{"compound": "MgScPtZn", "space_group": "F-43m, cubic", "method": "HSE06", "minimum optical phonon frequency ω_min at the Γ point (imaginary modes negative) [cm-1]": 84.65}
{"compound": "TaGeSe2", "space_group": "P-6m2, hexagonal", "method": "PBEsol", "minimum optical phonon frequency ω_min at the Γ point (imaginary modes negative) [cm-1]": 43.03}
{"compound": "Nb2Pt", "space_group": "I4/mcm, tetragonal", "system": "+1.6% biaxial strain in the (001) plane, other dimensions held", "method": "HSE06", "minimum optical phonon frequency ω_min at the Γ point (imaginary modes negative) [cm-1]": 93.52}
{"compound": "Ni3In", "space_group": "P63/mmc", "system": "+1.5% biaxial strain in the (11-20) plane", "method": "r2SCAN", "minimum optical phonon frequency ω_min at the Γ point (imaginary modes negative) [cm-1]": 83.47}
{"compound": "KAgSe", "space_group": "Cmcm, orthorhombic", "method": "HSE06", "minimum optical phonon frequency ω_min at the Γ point (imaginary modes negative) [cm-1]": 42.71}
{"compound": "K2SnHfSe4", "space_group": "P2/m", "system": "+3.38% shear strain between [100] and [010]", "method": "PBEsol", "minimum optical phonon frequency ω_min at the Γ point (imaginary modes negative) [cm-1]": 54.97}
{"compound": "BaZrSb2O8", "space_group": "P-3m1, trigonal", "method": "r2SCAN", "minimum optical phonon frequency ω_min at the Γ point (imaginary modes negative) [cm-1]": -64.27}
{"compound": "PdB", "space_group": "I4/mmm, tetragonal", "method": "r2SCAN", "minimum optical phonon frequency ω_min at the Γ point (imaginary modes negative) [cm-1]": 99.52}
{"compound": "WSi2", "space_group": "Fddd", "method": "HSE06", "minimum optical phonon frequency ω_min at the Γ point (imaginary modes negative) [cm-1]": 175.5}
{"compound": "Ti4Co3Cu", "space_group": "Pmmm", "system": "+1.5% shear strain between [100] and [010]", "method": "r2SCAN", "remark": "doubtful", "minimum optical phonon frequency ω_min at the Γ point (imaginary modes negative) [cm-1]": 61.47}
{"compound": "BaCuAlSi2", "space_group": "I-4m2, tetragonal", "system": "+1.6% uniaxial strain along [001]", "method": "LDA", "minimum optical phonon frequency ω_min at the Γ point (imaginary modes negative) [cm-1]": 38.69}
{"compound": "CoNi3S4", "space_group": "P-43m, cubic", "method": "r2SCAN", "minimum optical phonon frequency ω_min at the Γ point (imaginary modes negative) [cm-1]": 116.0}
{"compound": "Hf4RuCo", "space_group": "I422, tetragonal", "method": "PET-OMat-S (machine-learned potential)", "minimum optical phonon frequency ω_min at the Γ point (imaginary modes negative) [cm-1]": 57.41}
{"compound": "eta-Ti3N2", "space_group": "R-3m, rhombohedral", "method": "r2SCAN", "minimum optical phonon frequency ω_min at the Γ point (imaginary modes negative) [cm-1]": 154.4}
{"compound": "MgAgZn2Se4", "space_group": "I-42m", "method": "PET-OMAD-S (machine-learned potential)", "minimum optical phonon frequency ω_min at the Γ point (imaginary modes negative) [cm-1]": 54.89}
{"compound": "cadmium sulfide", "space_group": "P63mc, hexagonal", "method": "PBEsol", "minimum optical phonon frequency ω_min at the Γ point (imaginary modes negative) [cm-1]": 10.76}
{"compound": "Hf3C", "space_group": "Immm, orthorhombic", "system": "on the lattice of Ti3C", "method": "MACE-MPA-0 (machine-learned potential)", "minimum optical phonon frequency ω_min at the Γ point (imaginary modes negative) [cm-1]": 76.94}
{"compound": "Rh2CdIn", "space_group": "P4/mmm, tetragonal", "method": "HSE03", "minimum optical phonon frequency ω_min at the Γ point (imaginary modes negative) [cm-1]": 129.9}
{"compound": "L12 CrPt3", "space_group": "Pm-3m", "system": "+1.5% biaxial strain in the (001) plane", "method": "BEEF-vdW", "minimum optical phonon frequency ω_min at the Γ point (imaginary modes negative) [cm-1]": 104.2}
{"compound": "CdN6", "space_group": "C2", "method": "r2SCAN", "minimum optical phonon frequency ω_min at the Γ point (imaginary modes negative) [cm-1]": 52.58, "orientationally averaged electronic relative permittivity εr,∞": 3.329, "static refractive index n(0) averaged over directions": 1.825}
{"compound": "Cd3Mg3S5Te", "space_group": "P3m1", "method": "SevenNet-0 (machine-learned potential)", "minimum optical phonon frequency ω_min at the Γ point (imaginary modes negative) [cm-1]": 22.29}
{"compound": "ZnSnAsSb", "space_group": "R3m, rhombohedral", "method": "SevenNet-l3i5 (machine-learned potential)", "minimum optical phonon frequency ω_min at the Γ point (imaginary modes negative) [cm-1]": 36.19}
{"compound": "Zr2N", "space_group": "I41/amd, tetragonal", "system": "+4.5% biaxial strain in the (001) plane, other dimensions held", "method": "HSE06", "minimum optical phonon frequency ω_min at the Γ point (imaginary modes negative) [cm-1]": 154.4}
{"compound": "Cs2OsO2F4", "space_group": "C2/m", "system": "+1.2% uniaxial strain along [001]", "method": "PBEsol", "minimum optical phonon frequency ω_min at the Γ point (imaginary modes negative) [cm-1]": 49.99}
{"compound": "WV2C2Si", "space_group": "P63/mmc, hexagonal", "method": "PBEsol", "minimum optical phonon frequency ω_min at the Γ point (imaginary modes negative) [cm-1]": 63.19, "phonon-induced electrical resistivity parallel to the basal plane at 300 K [micro-ohm cm]": 50.28, "phonon-limited resistivity along the c axis at 300 K [micro-ohm cm]": 71.72, "total EPC strength λ": 1.029, "conduction-electron mean free path at 300 K [nm]": 1.775}
{"compound": "Cd2Zn3Se3Te2", "space_group": "R3m", "system": "+1% biaxial strain in the (11-20) plane", "method": "Stillinger-Weber (force field)", "minimum optical phonon frequency ω_min at the Γ point (imaginary modes negative) [cm-1]": 34.50}
{"compound": "Zr2PtAl3", "space_group": "Cmmm, orthorhombic", "method": "PET-OMat-S (machine-learned potential)", "minimum optical phonon frequency ω_min at the Γ point (imaginary modes negative) [cm-1]": 92.44}
{"compound": "ScInN2", "space_group": "I41/amd", "method": "PBEsol", "minimum optical phonon frequency ω_min at the Γ point (imaginary modes negative) [cm-1]": 140.6, "orientationally averaged electronic relative permittivity εr,∞": 9.543, "average linear thermal expansion coefficient at 300 K [10⁻⁶/K]": 9.520, "α⊥c(300 K) [10⁻⁶/K]": 9.906, "linear thermal expansion coefficient parallel to the c axis at 300 K [10⁻⁶/K]": 8.748, "Grüneisen parameter at 300 K": 1.967}
{"compound": "Ca6STeSe4", "space_group": "C2/m", "method": "PBEsol", "minimum optical phonon frequency ω_min at the Γ point (imaginary modes negative) [cm-1]": 91.49, "orientationally averaged electronic relative permittivity εr,∞": 5.950, "static refractive index n(0) averaged over directions": 2.439}
{"compound": "GaAl3N3P", "space_group": "Amm2", "system": "at 3 GPa", "method": "PBEsol", "minimum optical phonon frequency ω_min at the Γ point (imaginary modes negative) [cm-1]": 85.63}
{"compound": "RbScS2", "space_group": "R-3m", "method": "PET-OMAD-S (machine-learned potential)", "minimum optical phonon frequency ω_min at the Γ point (imaginary modes negative) [cm-1]": 87.64, "mean κ_lat (T = 300 K) [W m-1 K-1]": 4.249, "basal-plane (⊥ c) lattice thermal conductivity at T = 300 K [W m-1 K-1]": 4.731, "lattice thermal conductivity in the c direction at 300 K [W m-1 K-1]": 3.284, "direction-averaged lattice contribution to the thermal conductivity at 300 K with every element isotopically pure [W m-1 K-1]": 4.276}
{"compound": "NaLi2KI4", "space_group": "I-42m, tetragonal", "method": "SevenNet-0 (machine-learned potential)", "minimum optical phonon frequency ω_min at the Γ point (imaginary modes negative) [cm-1]": 34.96}